FeNbS4 [P-6m2], no spin by PBE+D3(BJ) => a-axis lattice constant 3.223 Å, unit-cell parameter c 11.29 Å, density ρ 4.531 g/cm^3, average nearest-neighbour interatomic distance 2.360 Å
orthorhombic AlB5N5P [#38] by PBE+D3(BJ) => a-axis lattice constant 6.435 Å, lattice parameter b 2.682 Å, unit-cell parameter c 14.42 Å, density ρ 2.429 g/cm^3, average nearest-neighbour interatomic distance 1.501 Å
monoclinic Ge2SiN4 [#11], [001] axis strained uniaxially by +3% by GGA-PBE => a-axis lattice constant 7.927 Å, lattice parameter b 3.039 Å, unit-cell parameter c 8.215 Å, density ρ 4.479 g/cm^3, average nearest-neighbour interatomic distance 1.795 Å, minimum first-shell distance around Ge 1.841 Å
Pt2PdNiSi4 [Pm] by LDA => a-axis lattice constant 5.418 Å, lattice parameter b 3.501 Å, unit-cell parameter c 5.853 Å, density ρ 9.986 g/cm^3, average nearest-neighbour interatomic distance 2.358 Å, interaxial angle β in the conventional cell 90.22 °